Task: estimate the r2SCAN result for a neutral Sc vacancy in AgSc5S8 (space group C2/m).
Answer: change of the net moment by a vacancy 0.00 μB

Q: What does learned potential, on a structure that it relaxed and DFT didn't give for rhombohedral InGe6Te8 (0001) (space group R-3, #148)?
A: The adsorption energy of OH by a learned potential, on a structure that it relaxed and DFT didn't is -0.19 eV.

Task: estimate the r2SCAN result for tetragonal FeRh5Al4 (space group P4/mmm, #123).
Answer: energy of formation -0.98 eV/atom

Task: estimate the HSE06 result for tetragonal Ag2CuPSe4 (space group I-4, #82).
Answer: calculated least direct gap 1.28 eV